Simulation summary

solute Cl at the Σ9 (111)/(-1-15) asymmetric grain boundary ([1-10] tilt axis) in fcc copper, A = 1.00 nm² per solute
functional: RPBE
remark: only its sign in r2SCAN was checked against measurements
Rice-Wang change in work of separation per solute atom, solute left in its as-cleaved position (negative if embrittling): -2.29 eV

B at the Σ3 (112)[1-10] symmetric tilt grain boundary of bcc Mo, A = 0.73 nm² per solute
functional: DFT (r2SCAN)
remark: only its sign was checked against measurements
Rice-Wang change in work of separation per solute atom, solute left in its as-cleaved position (negative if embrittling): -0.49 eV
change in work of separation per unit area (solute left in its as-cleaved position): -0.11 J/m²